Calculated properties

clean GaP(001)-2×4 with mixed dimers, reaction PH2C(CH3)3(g) → PHC(CH3)3* + H* (dissociative adsorption; PHC(CH3)3 goes to the Ga atom and H to the P atom) at the two atoms of one dimer (bare Ga and bare P), 2.36 nm² cell
functional: r2SCAN+rVV10
change in outward electric dipole moment per cell on forming the activated complex from the unreacted surface: 0.47 e Å
Δμ_z (outward), adsorbed-product state minus pre-step surface: -0.04 e Å

rhodium replacing one silicon atom in the topmost atomic plane of the nickel/silicon-terminated (010) surface of NiSi, c > a > b cell setting
functional: RPBE on rescaled rev-vdW-DF2 geometries
remark: the same calculation in rev-vdW-DF2 missed its lab check on pure metals
substitution energy of Rh for Si relative to bulk Rh and bulk Si: 0.78 eV
impurity segregation energy, E(this site) − E(same site type 5.0 Å deep): -0.96 eV

diamond cubic Si in #227, S substitutional adjacent to H at an interstitial site (S_Si–Hᵢ), charge 0, spin 1/2, about C3v symmetry, nucleus: Si with 4 Si at 2.35 to 2.36 Å, 5.88 Å from the atom with the most spin, mean of 3 alike
functional: DD-PBE0 on HSE06 geometries
remark: the cell is far too small for this state
atomic spin population (Voronoi partitioning): 0.004 electrons

non-crystalline In–Ga–Zn oxide with [In]:[Ga]:[Zn] = 2:1:1, O atom (bonded to 1 In, 2 Ga and 1 Zn; 2.86 Å from the defect) at interstitial H (charge -1; as a hydroxyl; nearest metals Zn at 2.6 Å, Ga at 2.7 Å, In at 2.7 Å, In at 2.7 Å and Zn at 3.1 Å)
functional: r2SCAN meta-GGA
remark: not checked against measurements; a learned potential made the glass; it may ionize in a larger cell; metals trap two of the electrons, and in HSE06 such forms are almost never as stable as charge +1; without the cell's charged background, about 0.2 eV higher per unit of positive charge; with the core hole its sign may differ
ΔE_B(O 1s, initial state) with respect to the pristine-film O average: 0.15 eV
O 1s binding energy shift in the initial-state approximation, relative to the same atom without the defect: 0.10 eV

amorphous HfO2 with 6.7 F per nm², C atom (bonded to 3 H and N; one of 2 alike) of intact adsorbed HNMe2, coverage 0.84 per nm²
functional: r2SCAN on r2SCAN+rVV10 geometries
remark: one small patch, and a learned potential made the glass; the surface is metastable, as it has a lower form; a bond of the surface opens
Bader charge on C in the ground state: 0.29 e
QTAIM charge of C in the presence of the core hole, including the hole's charge: -0.78 e
core-hole-induced increase in the adsorbate's Bader electron count (overestimates CT): 0.10
initial-state C 1s CLS range over like atoms (max − min): 0.13 eV

an N dangling bond (backed by two Si) with added H near the interface of Si3N4 on the polar faces of Al0.25Ga0.75N, 3.3 Å into the amorphous Si3N4 from interface 1, the metal face, (0001), of Al0.25Ga0.75N against Si3N4
functional: r2SCAN meta-GGA
remark: one site in one model; a lower structure may be missing; not checked against measurements
E_B for H relative to H_i 5.7 Å into a-Si₃N₄ (E_F at Al₀.₂₅Ga₀.₇₅N VBM, E_B > 0 bound): 0.87 eV

cubic As1 Ga1 in #216, V_As at the As core of the vacancy-type Frank partial, (111) stacking fault bounded by a 1/3⟨111⟩ partial running along ⟨110⟩, minimum-energy core found, linear defect density 1 per 16.0 Å
functional: r2SCAN meta-GGA
remark: this method missed its lab check in Si; includes the potential of a charged line, which depends on the cell; may include the metastable core's own relaxation
defect–dislocation binding energy for q = +1, positive for attraction: 2.93 eV
defect–dislocation binding energy for q = -1, positive for attraction: 2.88 eV

bare Rh(111), band of the antisymmetric Rh-N stretch of NH bonded to N and two Rh (one mode per cell) at the reacting site after the step N2H4 → NHNH2* + H* (N2H4 dissociates at a bond to H), 1.0 nm² cell
functional: DFT (PBEsol)
remark: the product may have lower forms
mean bond distance of the stretching bonds: 2.051 angstrom

aniline adsorbed on hydroxylated α-Al2O3(0001), with 5.1 terminal OH and 5.1 bridging OH per nm², coverage 0.73 per nm², reacted: C6H8N (with H from the surface, unbound)
functional: r2SCAN+rVV10
remark: not checked against measurements; other products may be lower
reactive adsorption energy E_ads vs. gas-phase adsorbate (more negative = stronger binding): -1.75 eV

reaction Ru(tmm)(CO)3* → Ru(CH2C(CH)CH2)(CO)3* + H* on Al-terminated RuAl(100) precovered with 14.9 Al per nm², 1.61 nm² cell, tmm: trimethylenemethane
functional: RPBE//rev-vdW-DF2
remark: the surface itself rearranges; the layer is metastable; a lower path, on which other bonds change too, may exist
saddle-point energy with respect to the gaseous reactant: 1.21 eV

(3 NH₂ + NH₃)/GaN(0001) with one adsorbate atop every surface Ga, band of the symmetric N-H stretch of weakly hydrogen-bonded NH2 bonded to Ga (6 modes per cell), 1.0 nm² surface cell
functional: r2SCAN+rVV10
remark: not checked against measurements; the slab has an unscreened polarization field
out-of-plane IR intensity per cell: 0.7 km/mol

amorphous form of InGaZnO₄, O atom (bonded to 2 Ga and 1 Zn; 3.41 Å from the defect) at an O vacancy with one H 3.5 Å away (charge -1; as H on metal; the missing O was bonded to 3 In and 1 Zn; the metals nearest to the vacant site are Zn at 1.5 Å, Zn at 1.7 Å, Zn at 1.8 Å, Zn at 2.4 Å and Zn at 3.2 Å)
functional: r2SCAN meta-GGA
remark: such values missed their lab check; a learned potential made the glass; metals trap two of the electrons, and in HSE06 such forms are almost never as stable as charge +1; includes a lasting rearrangement of the glass
C_Q (e²qQ/h) of ¹⁷O: 3.61 MHz
electric field gradient asymmetry parameter: 0.84

monolayer of SiTe isostructural with SnS, lowest form kept from a search in a 2×2 cell, on the polar form's lattice, space group Pmn21
functional: r2SCAN+rVV10
remark: not checked against measurements; the gap closes away from the polar form, so it's sensitive to the k-mesh; the gap closes, so it's sensitive to the k-mesh; only roughly relaxed, and may have returned to the polar or another known form
relative energy (polar phase set to zero): 0.00 meV per 4-atom cell

monoclinic ZrO₂ in #14, substitutional Y on the Zr site adjacent to substitutional Y on the Zr site (Y_Zr–Y_Zr), charge -1, spin 1/2, about C1 symmetry, nucleus: Zr with 7 O at 2.06 to 2.24 Å, 2.12 Å from the atom with the most spin
functional: r2SCAN on HSE06 geometries
remark: this charge is never the stable one; the isotropic part lacks core polarization; in a test radical the isotropic part was over 25% off the all-electron value
axial hyperfine parameter b of ⁹¹Zr (defined by A∥ = a + 2b): 0.50 MHz

R-type (parallel) bilayer GaSe with the stacking sequence AbbA BccB, layers pressed together at 1 GPa, registry given from bottom to top, anions as capital letters
functional: HSE06 on r2SCAN+rVV10 geometries
remark: not checked against measurements
average electrostatic potential at the top-layer atoms relative to the bottom-layer atoms: -23.5 mV

amorphous In-Ga oxide (In:Ga = 1:5), O atom (neighbours Ga at 1.86 Å (which has 4 O), Ga at 1.87 Å (4 O), Ga at 2.13 Å (5 O)), defect-free, quenched sample 3, 1 eV broadening, energy scale calibrated to ZnO's measured peak
functional: LAK with a full core hole on r2SCAN geometries
remark: such values missed their lab check; a learned potential made the glass
O K-edge XANES onset energy at σ = 0.25 Mb: 532.31 eV
intensity-weighted mean energy of the O K-edge absorption (528–548 eV): 538.70 eV
location of the 1st of 4 maxima in the O K-edge absorption cross-section: 534.4 eV
energy position of oxygen K-edge XANES peak 2 of 4: 536.9 eV
O K-edge XAS peak energy E_peak (3rd of 4): 538.6 eV
energy of the 4th of 4 peaks in the oxygen K-edge X-ray absorption spectrum: 540.0 eV

HfS2 (P-3m1) with P on 5.56% of the S sites (1.7×10²¹ cm⁻³), periodically doped bulk layered solid, neutral dopants, cell held at the pristine r2SCAN+rVV10 size and shape, no spin-orbit interaction
functional: TASK on r2SCAN+rVV10 geometries
remark: not checked against measurements; one dopant per cell can't show mixed charge states
free holes per dopant: 1

ordered inverse spinel zinc orthostannate in P4122, Er atom occupying a Sn lattice site, using elemental reference phases for the atomic chemical potentials
functional: HSE06 hybrid DFT
remark: the guest's 4f shell is frozen; not checked against measurements
defect formation enthalpy with the Fermi energy at midgap: -2.65 eV
defect charge state q (E_F at midgap): -1 e
charge-state +1 formation energy (E_F at the VB maximum): -2.55 eV
charge-state -1 formation energy (E_F at the VB maximum): -0.99 eV

amorphous GaZnO_x (Ga/Zn = 1/5), O atom (neighbours Zn at 1.93 Å (which has 4 O), Zn at 1.97 Å (4 O), Zn at 1.99 Å (4 O), Zn at 2.02 Å (5 O)), defect-free quenched model 7 in its rearranged, lower-energy state, convolved with a 1 eV broadening function, energy axis calibrated on the observed ZnO peak
functional: r2SCAN with a full core hole
remark: not checked against measurements; a learned potential made the glass
X-ray absorption cross-section σ at O K-edge peak 1 of 4: 0.92 Mb
peak absorption cross section at the oxygen K edge (2nd peak out of 4): 0.98 Mb
σ_abs at the 3rd of 4 O K-edge peaks: 0.44 Mb
O K-edge NEXAFS peak height (absolute cross section, 4th of 4 peaks): 0.41 Mb

amorphous SiO₂ surface with OH at an areal density of 4.1 nm⁻², adsorbed product of the step O-H* + O-TiBr3* → (O)2TiBr2* + HBr (earlier: TiBr4 binds at O-H and loses Br as HBr), adsorbed at an areal density of 0.69/nm²
functional: r2SCAN on r2SCAN+rVV10 geometries
remark: one small patch, and a learned potential made the glass; the surface is metastable, as it has a lower form; the product may have lower forms
ΔE_vac (adsorbate-covered minus adsorbate-free surface): 0.08 eV

polar Pca2₁ HfO₂ with cation-site fractions of 3.12% Sr and 3.12% Mo, zero external stress, one Hf₃₀SrMoO₆₄ SQS supercell, one domain, index 1 for the long axis and 3 for the polar axis, pointing along P relative to fluorite
functional: HSE06 hybrid DFT
remark: not checked against measurements
second-order elastic constant C44: 91 GPa
second-order elastic constant C55: 74 GPa
second-order elastic constant C66: 121 GPa

Ru(0001), with a quarter layer of O in hcp hollows (2×2), surface Ru atom (bonded to H and 9 Ru; 1.2 Å below the adsorbate-free surface's top heavy atom; one of 2 alike) beside intact adsorbed Hf(MeCp)2Me(OMe), coverage 0.57 per nm²
functional: r2SCAN ΔSCF on r2SCAN+rVV10 geometries
remark: its lab check passed, but had no case like this; at best metastable, as a reacted form is lower
BE(Ru 3d5/2) relative to the Fermi edge with single-line experimental calibration: 279.52 eV
Ru 3d5/2 relative binding energy (substrate line set to zero): -0.47 eV
initial-state part of BE(Ru 3d5/2) − BE(substrate Ru 3d5/2): -0.42 eV
ΔBE_final(Ru 3d5/2) vs. substrate peak: -0.05 eV

α-BeO, substitutional B on the Be site adjacent to substitutional Li on the Be site (B_Be–Li_Be), energetically preferred configuration in each charge state
functional: HSE06 hybrid DFT
remark: not checked against measurements
Ω_rel at q = 0: 1.8 Å^3
strain derivative of the formation energy in charge state 0 under tensile biaxial strain in the (001) plane: -58 meV/%
minimum ∂E_form/∂ε over orientations, uniaxial tension along [100] with lateral relaxation, charge state 0: -36 meV/%
strain sensitivity of the defect formation energy under [100] uniaxial tensile stress, signed maximum over orientations (q = 0): -15 meV/%

reaction Al(N(CH3)2)2(hfac)* → Al(N(CH3)2)(hfac)* + N(CH3)2* on Al/Cu-terminated η2-CuAl(001) (axes b < c < a), hfac: hexafluoroacetylacetonate
functional: r2SCAN+rVV10//rev-vdW-DF2
remark: the same calculation in rev-vdW-DF2 missed its lab check
intrinsic activation energy of the surface step, from the adsorbed reactant: 0.74 eV
saddle-point energy with respect to the gaseous reactant: -3.40 eV

amorphous InGaO_x (In/Ga = 2/1), O atom (bonded to 3 In; 2.87 Å from the defect) at an O vacancy with one H 2.8 Å away (charge -1; as H on metal; the missing O was bonded to 2 In and 2 Ga; the metals nearest to the vacant site are In at 1.8 Å, Ga at 1.9 Å, In at 2.2 Å, Ga at 2.5 Å and Ga at 3.6 Å)
functional: r2SCAN meta-GGA
remark: such values missed their lab check; a learned potential made the glass; metals trap two of the electrons, and in HSE06 such forms are almost never as stable as charge +1; includes a lasting rearrangement of the glass
C_Q (e²qQ/h) of ¹⁷O: 4.86 MHz
electric field gradient asymmetry parameter: 0.34

monoclinic O3 W1 in #14, substitutional Er on the W site (Er_W), under the most favourable growth conditions for the dopant, Δμ_Er = -8.67 eV and Δμ_W = -5.96 eV relative to the elemental phases
functional: r2SCAN with HSE06 band edges
remark: the guest's 4f shell is frozen; not checked against measurements
charge-state +1 formation energy (E_F at the VB maximum): 4.42 eV
charge-state 0 formation energy (E_F at the VB maximum): 5.40 eV
charge-state -3 formation energy (E_F at the VB maximum): 9.62 eV
defect formation enthalpy with the Fermi energy at midgap: 4.97 eV

single H atom inserted into amorphous Ti₄₂C₁₇N₄₁, in one cell, at the highest saddle of the easiest endless path, with nearby atoms C 1.11, Ti 1.81, C 1.85 Å away
functional: r2SCAN meta-GGA
remark: a learned potential made the glass
net Bader charge of the hydrogen atom: -0.08 e
approximate V̄_H per atom: 8.2 Å^3
largest displacement magnitude among host atoms (on C): 0.34 angstrom

thermal ALD of Ni2Al3 on Al-terminated Ni2Al3(10-11) from Ni(dmap)2, then AlH3(N(CH3)3), doses: 10 Pa for 2 s then 100 Pa for 10 s, with 5 s purges, dmap: 1-dimethylamino-2-propoxide
functional: a mean-field microkinetic model on optB88-vdW//rev-vdW-DF2 (worse than guessing on published processes)
remark: this model missed its lab check; growth from the precursor alone may be false; the precursor already loosens a ligand as it lands; the model has no sink for the precursor's carbon, so any that stays limits growth; saturation is unsure, as dense layers rebuild the surface; the cycles deposit an excess of the co-reactant's metal, off the film's composition, with solid Al2O3 favoured; the co-reactant alone keeps depositing its own metal
net growth per cycle (GPC) of Al at 400 °C: 1.1e+07 atoms/nm²
net growth per cycle (GPC) of Ni at 400 °C: 1.4 atoms/nm²

the reaction HCl* + O* → OH* + Cl* on Ni(111)
functional: harmonic transition-state theory on rev-vdW-DF2
remark: this method missed its lab check on barriers; the path may rise further; only an estimate, as no saddle converged
log10 of the forward rate constant in site⁻¹ s⁻¹ at 200 °C and unit coverages: 11.9
log10 of the forward rate constant in site⁻¹ s⁻¹ at 300 °C and unit coverages: 11.7
log10 of the forward rate constant in site⁻¹ s⁻¹ at 400 °C and unit coverages: 11.6
log10 of the reverse rate coefficient in s⁻¹ per surface site at 300 °C, for unit coverages of the reacting species: 1.6

bare (001) surface of C54-TiSi₂, N atom (bonded to 2 C and Ta, and to Ti of the surface; one of 2 alike) of intact adsorbed Ta(NtBu)(NEt2)3, adsorbed at an areal density of 0.64/nm²
functional: PBEsol ΔSCF on r2SCAN+rVV10 geometries
remark: not checked against measurements; the thin slab distorts; the surface is metastable, as it has a lower form; partly dissociated, with a bond stretched by over 18%; at best metastable, as a reacted form is lower; a bond of the surface opens
core-level N 1s binding-energy shift (relative to N bonded to 2 C and Ta in gaseous Ta(NtBu)(NEt2)3, after adding the adsorbate-free surface's work function): -0.82 eV

amorphous InZnO_x (In/Zn = 1/5), O atom (neighbours Zn at 1.98 Å (which has 4 O), Zn at 2.00 Å (4 O), In at 2.08 Å (5 O), In at 2.29 Å (6 O)), defect-free, melt-quenched sample 5, broadened by 1 eV, energy scale aligned to the experimental peak of ZnO
functional: LAK with a full core hole on r2SCAN geometries
remark: not checked against measurements; a learned potential made the glass
X-ray absorption cross-section σ at O K-edge peak 1 of 2: 0.80 Mb
peak absorption cross section at the oxygen K edge (2nd peak out of 2): 1.04 Mb

monolayer MoS2, with one top S in 16 missing, reaction TiCl4 → TiCl3* + Cl* (dissociative adsorption), 1.40 nm² supercell
functional: transition-state theory on HSE06-D3(BJ)//r2SCAN+rVV10
remark: r2SCAN+rVV10 missed its lab check on barriers; a spin crossing wasn't calculated; the saddle may be that of another motion
log10[k(300 °C)/s⁻¹], starting from the adsorbed state: 6.7
log10[k(400 °C)/s⁻¹], starting from the adsorbed state: 7.4